Simulation summary

[r2SCAN] AgMn2GaTe4 (space group I-42m) (remark: not the ground state): largest spin moment on one atom = 4.551 μB
[PBEsol] CrSnO2 (space group P63/mmc), +1.5% biaxial strain in the (11-20) plane: largest spin moment on one atom = 2.554 μB, energy relative to the unstrained cell = 4.815 meV/atom, mean in-plane stress, positive in tension = 4.021 GPa
[PBEsol+U] trigonal Co2BaF6 (space group P-31m), +2.4% [11-20] uniaxial strain, lateral dimensions fixed: largest spin moment on one atom = 2.778 μB
[r2SCAN] zircon-type VDyO4: largest spin moment on one atom = 4.858 μB; vs lab value: ordered moment 9 μB (for Dy, 1.85 K)
[HISS] tetragonal ULi3O4 (space group I4/mmm), uniaxial strain ε = +2% along [100]: largest spin moment on one atom = 0.806 μB, energy relative to the unstrained cell = 2.529 meV/atom, uniaxial stress, positive in tension = 3.774 GPa
[PBEsol] LiFeF6 (space group R-3), +3.6% shear strain between [0001] and [11-20]: largest spin moment on one atom = 2.217 μB, energy relative to the unstrained cell = 0.832 meV/atom, shear stress = 0.623 GPa
[HISS] monoclinic MnAgO2 (space group C2/m), (100) plane strained biaxially by +2% (remark: not the ground state): largest spin moment on one atom = 3.553 μB, energy relative to the unstrained cell = 7.954 meV/atom, mean in-plane stress, positive in tension = 5.189 GPa
[HSE06+D3(BJ)] triclinic TiBrCl2 (space group P1): largest spin moment on one atom = 0.879 μB
[HISS] rhombohedral ZrCoF6 (space group R-3): largest spin moment on one atom = 2.766 μB
[r²SCAN0] rhombohedral OsCsF6 (space group R-3), uniaxial strain ε = +3% along [1-100]: largest spin moment on one atom = 2.396 μB
[LDA] CuCd2As2O8 (space group P-1): largest spin moment on one atom = 0.000 μB
[AM05+SOC] monoclinic VMgO2 (space group C2/m): largest spin moment on one atom = 2.227 μB, largest orbital moment on one atom, in size = 0.032 μB
[PBEsol+SOC] cubic FeEu2H6 (space group Fm-3m), (001) plane strained biaxially by +1%: largest spin moment on one atom = 6.512 μB, largest orbital moment on one atom, in size = 0.385 μB
[PBEsol+U] tetragonal CuNaAsO4 (space group I-4): largest spin moment on one atom = 0.729 μB
[r²SCAN+SOC] trigonal Nb2TiCN2 (space group P3m1): largest spin moment on one atom = 0.434 μB, largest orbital moment on one atom, in size = 0.008 μB
[r2SCAN] tetragonal MoCs2F5 (space group P4/mmm), (001) plane strained biaxially by -0.75% (remark: not the ground state): largest spin moment on one atom = 1.942 μB, energy relative to the unstrained cell = 0.301 meV/atom, mean in-plane stress, positive in tension = -0.282 GPa
[HSE06] tetragonal Fe2Sr2OS2Cl2 (space group I4/mmm), uniaxial strain ε = -1% along [001]: largest spin moment on one atom = 3.572 μB, energy relative to the unstrained cell = 0.504 meV/atom, uniaxial stress, positive in tension = -0.829 GPa
[HSE06] CoPdNi2N (space group P4/mmm) (remark: not the ground state): largest spin moment on one atom = 2.435 μB
[HSE06+D3(BJ)] trigonal Mo3VS2Se6 (space group P3m1): largest spin moment on one atom = 1.138 μB
[r²SCAN+rVV10] Sr2CoZnO2Se2 (space group P3m1), -0.5% uniaxial strain along [11-20] (remark: not the ground state): largest spin moment on one atom = 2.329 μB, energy relative to the unstrained cell = 0.133 meV/atom, uniaxial stress, positive in tension = -0.426 GPa
[PBEsol+U] triclinic HgMn3Te4 (space group P1), uniaxial strain ε = +3% along [010]: largest spin moment on one atom = 4.571 μB
[PBE0] Cu2NiSiO4 (space group P2/m): largest spin moment on one atom = 1.711 μB
[rVV10] triclinic MoN2F4 (space group P-1), at a pressure of 1 GPa: largest spin moment on one atom = 1.198 μB
[r2SCAN] Cs2PuCl6 (space group P-3m1): largest spin moment on one atom = 3.850 μB